First-principles data

compound & symmetry & case & theory & remark & result \\
\hline
BaBi2S4 & R-3m & on the lattice of SrBi2S4 & LDA & without LO-TO splitting & highest-frequency Γ mode without LO–TO splitting 282 cm⁻¹ \\
Ga$_{3}$In$_{2}$AgS$_{4}$Se$_{4}$ & P2, monoclinic & - & OFR2 & - & average volume per atom 24.2 Å³ per atom \\
ordered BaAgAs$_{0.5}$P$_{0.5}$ & P$\bar{6}$m2, hexagonal & - & HSE06 & - & calculated band-gap energy 0.79 eV \\
TiNBr & R$\bar{3}$m, rhombohedral & on the lattice of ZrNBr & GW (G0W0 from r2SCAN) & - & calculated band-gap energy 2.12 eV \\